Simulation summary

Mo₃ReS₅Se₃ in Cm; LDA; density of states within about 0.4 eV of the Fermi level: 0.245 states/eV per atom
Ta₂W₃NbC₆ in Cm; PBEsol; density of states within about 0.4 eV of the Fermi level: 0.498 states/eV per atom
CuCr2O4 in Fd-3m, +0.75% biaxial strain in the (111) plane; PBE (remark: doubtful); density of states within about 0.4 eV of the Fermi level: 0.515 states/eV per atom; spin polarisation near the Fermi level: 98.68 %
L10 PtNi; LDA; density of states within about 0.4 eV of the Fermi level: 1.710 states/eV per atom
TiMo₂SnS₈ in C2/m, +1.6% biaxial strain in (001), no Poisson relaxation; BLYP; density of states within about 0.4 eV of the Fermi level: 0.528 states/eV per atom
ZnMn₂Se₄ in Fd3̄m, +0.5% [001] uniaxial strain; PW91; density of states within about 0.4 eV of the Fermi level: 0.414 states/eV per atom; spin polarisation near the Fermi level: 61.12 %; largest spin moment on one atom: 3.761 μB
ordered Sn₀.₄₃₇₅Ge₀.₁₈₇₅Si₀.₃₇₅ in Pm, under biaxial strain of +3% in the (010) plane; r²SCAN+SOC; density of states within about 0.4 eV of the Fermi level: 0.162 states/eV per atom
InB₇N₈ in P6̄m2; r²SCAN+D3(BJ) (remark: doubtful); density of states within about 0.4 eV of the Fermi level: 0.059 states/eV per atom